Calculations on Li2TaNbO6 (space group R-3) with SevenNet-l3i5 (machine-learned potential) yield an arithmetic mean of the Voigt and Reuss shear moduli of 85.05 GPa, a Hill-averaged Young's modulus of 211.6 GPa, an elastic stiffness c11 of 244.7 GPa, an elastic stiffness c12 of 58.94 GPa, an elastic stiffness c13 of 97.71 GPa and an elastic stiffness c33 of 244.4 GPa. With revPBE+D3(BJ), we obtain for hexagonal lanthanum(III) chloride (biaxially strained by +2.4% in the (0001) plane) a strain energy per atom of 3.741 meV per atom and an average in-plane normal stress (+ tensile, − compressive) of 0.934 GPa.